{"compound": "SnSSe", "space_group": "C2/m", "method": "PBE+D3(BJ)", "length of lattice vector a [angstrom]": 13.46, "b-axis lattice constant [angstrom]": 3.752, "unit-cell edge length c [angstrom]": 6.480, "mass density [g/cm3]": 5.279, "nearest-neighbor distance averaged over all atoms [angstrom]": 2.632, "lattice angle β of the conventional cell [degrees]": 118.0}